| formula | space group | case | functional | remark | energy of solution ΔE_sol (ZPE not included) [eV] | solution energy E_sol including zero-point energy [eV] |
|---|---|---|---|---|---|---|
| niobium carbide | Fm-3m, No. 225 | oxygen interstitial defect (O_i), minimum-energy configuration, O_C plus kicked-out C, O coordination 6 Nb + 1 C, off-lattice host C, O2(g) as the O reservoir | r2SCAN | not checked against measurements; the defect's cell may have distorted, which slightly raises its energy | 1.33 | 1.34 |